First-principles data

MoCo (P4/mmm)
functional: GGA-PBEsol
remark: without LO-TO splitting
highest-frequency Γ mode without LO–TO splitting: 238 cm-1

dicalcium stannide (Fm3̄m), cell parameters taken from Ca₂Ge
functional: optB86b-vdW
remark: without LO-TO splitting
highest-frequency Γ mode without LO–TO splitting: 207 cm-1

B₅PAs₂Sb₂ (Imm2)
functional: GGA-PBEsol
remark: without LO-TO splitting
highest-frequency Γ mode without LO–TO splitting: 707 cm-1

SrMg₂Bi₂ (I4/mmm)
functional: r²SCAN
remark: without LO-TO splitting
highest-frequency Γ mode without LO–TO splitting: 251 cm-1

FrCs₃Br₄ (Cmmm), -0.75% equibiaxial strain in (010)
functional: r2SCAN+D3(BJ)-ATM
remark: without LO-TO splitting
highest-frequency Γ mode without LO–TO splitting: 88 cm-1

MgHg₂O₃ (Immm)
functional: GGA-PBEsol
remark: without LO-TO splitting
highest-frequency Γ mode without LO–TO splitting: 458 cm-1

HfNbW2C4 (Pmm2)
functional: PET-OMAD-S (machine-learned potential)
remark: without LO-TO splitting
highest-frequency Γ mode without LO–TO splitting: 690 cm-1

PbCdSTe (P3m1)
functional: GGA-PBEsol
remark: without LO-TO splitting
highest-frequency Γ mode without LO–TO splitting: 241 cm-1

LaV₂Si₂C (P4/mmm)
functional: r²SCAN
remark: without LO-TO splitting
highest-frequency Γ mode without LO–TO splitting: 592 cm-1

IBrCl2 (P-1)
functional: rVV10
remark: without LO-TO splitting
highest-frequency Γ mode without LO–TO splitting: 280 cm-1

Pb₂CdSnTe₄ (P4mm)
functional: PET-OMAD-S (machine-learned potential)
remark: without LO-TO splitting
highest-frequency Γ mode without LO–TO splitting: 114 cm-1

Sb₄Se₃ (R3̄m)
functional: r2SCAN+D3(BJ)
remark: without LO-TO splitting
highest-frequency Γ mode without LO–TO splitting: 200 cm-1

AgIn2 (Fm-3m)
functional: DFT-LDA
remark: without LO-TO splitting
highest-frequency Γ mode without LO–TO splitting: 140 cm-1

MgCd₂S₂Te (P3m1)
functional: r²SCAN
remark: without LO-TO splitting
highest-frequency Γ mode without LO–TO splitting: 303 cm-1

TiSnS₃Te (P3m1)
functional: rVV10
remark: without LO-TO splitting
highest-frequency Γ mode without LO–TO splitting: 326 cm-1

LaLu₂In₃ (P4/mmm)
functional: HSE
remark: without LO-TO splitting
highest-frequency Γ mode without LO–TO splitting: 124 cm-1

K2MgSiS4 (I-42m)
functional: r²SCAN
remark: without LO-TO splitting
highest-frequency Γ mode without LO–TO splitting: 513 cm-1

NbRh5 (Cmmm)
functional: PET-OMAD-S (machine-learned potential)
remark: without LO-TO splitting
highest-frequency Γ mode without LO–TO splitting: 241 cm-1

CoAu₅ (Cmmm)
functional: SevenNet-l3i5 (machine-learned potential)
remark: not the ground state; doubtful: it relaxed to a cell whose proportions differ from the given one's by over 8%; without LO-TO splitting
highest-frequency Γ mode without LO–TO splitting: 147 cm-1

Ge₄CuSSe₄ (R3m)
functional: GGA-PBEsol
remark: without LO-TO splitting
highest-frequency Γ mode without LO–TO splitting: 320 cm-1

Mn₂CdHgS₃Se (Pm)
functional: GGA-PBEsol
remark: not the ground state; without LO-TO splitting
highest-frequency Γ mode without LO–TO splitting: 293 cm-1

PtSSe (P3m1), at a pressure of 4 GPa
functional: rVV10
remark: without LO-TO splitting
highest-frequency Γ mode without LO–TO splitting: 311 cm-1

ZnSiN2 (R-3m)
functional: PET-OMat-S+D3(BJ) (machine-learned potential)
remark: without LO-TO splitting
highest-frequency Γ mode without LO–TO splitting: 734 cm-1

MgSe₂ (R3̄m), +1.2% equibiaxial strain in (0001)
functional: AM05
remark: without LO-TO splitting
highest-frequency Γ mode without LO–TO splitting: 274 cm-1

GaBr2I (P-1), at 2 GPa
functional: HSE06+D3
remark: without LO-TO splitting
highest-frequency Γ mode without LO–TO splitting: 321 cm-1

Mg₅S₄Te (I4̄m2), -2% equibiaxial strain in (001)
functional: SG4
remark: without LO-TO splitting
highest-frequency Γ mode without LO–TO splitting: 395 cm-1

TiNiCo₄ (F4̄3m)
functional: r²SCAN
remark: doubtful; without LO-TO splitting
highest-frequency Γ mode without LO–TO splitting: 388 cm-1

TaPd₆Sn (P4/mmm)
functional: HISS
remark: without LO-TO splitting
highest-frequency Γ mode without LO–TO splitting: 220 cm-1

CrGe2 (P6222)
functional: GGA-PBEsol
remark: without LO-TO splitting
highest-frequency Γ mode without LO–TO splitting: 289 cm-1

MgGe₄O₉ (C2)
functional: rigid-ion Morse (force field)
remark: without LO-TO splitting
highest-frequency Γ mode without LO–TO splitting: 989 cm-1

Mo2GeSi3 (Amm2)
functional: HSE
remark: without LO-TO splitting
highest-frequency Γ mode without LO–TO splitting: 425 cm-1

vanadium ditelluride (P3̄m1), strained +1.2% in shear between [11̄00] and [0001]
functional: DFT-LDA
remark: without LO-TO splitting
highest-frequency Γ mode without LO–TO splitting: 292 cm-1